crystal; symmetry; theory; result; measured
manganic carbonate; P1, No. 1; r2SCAN+U; magnetic moment 0.3 μB per atom; -
Tl₃Mg₂USe₆; C2/m, No. 12; DFT-HSE06; computed least direct gap 1.87 eV; -
Se; P3221; r2SCAN+rVV10; "bulk over shear modulus 1.95; longitudinal sound speed 2.47 km/s; transverse sound speed 1.36 km/s; mean sound speed 1.52 km/s; Debye temperature 148 K; minimum lattice thermal conductivity 0.31 W/(m K)"; "Se (amorphous): longitudinal speed of sound 1.83 km/s, transverse speed of sound 0.96 km/s (290 K); Se (hexagonal, P3121): Debye temperature 150 K (determined at low temperature)"
MgZn₄Se₅; P3m1, No. 156; DFT-r2SCAN; bulk modulus 61 GPa; -